DFT results

LDA gives a neutral V_Zn center (next to 1 S and 3 Se) in Cd5Zn2S6Se (space group #160) (supercell size: 42 atoms) (remark: doubtful: the moment doesn't fit the electron count, so bands are partly filled on this k-mesh) a total spin moment ms of the cell of 0.971 Bohr magnetons and a max. atomic spin moment ms of 0.190 Bohr magnetons.

HSE06 gives a neutral H interstitial in AuCu5Sn4 (space group P1) (30-atom cell) an average DOS within approximately ±0.4 eV of the Fermi level of 0.251 states/eV per atom.

rev-vdW-DF2 gives a N_C center in Hf4AuC2S (space group #187) (1 out of 8) (remark: doubtful: it includes the strain energy of another functional's geometry) a ΔE_sub of -1.62 eV.

SevenNet-0 (machine-learned potential) predicts that NaLiMn2Cl6 (space group #146) has a Voigt–Reuss–Hill shear modulus of 9.42 GPa, a VRH Young's modulus of 24.64 GPa, a highest Γ-point phonon frequency of the simulation cell of 235.3 cm^-1, a mixing enthalpy with respect to R-3 NaMnCl3 and R-3 LiMnCl3 of 2.720 meV atom⁻¹, an isotropic Poisson ratio (VRH) of 0.308 and a longitudinal sound speed in the polycrystalline material of 3.623 km/s.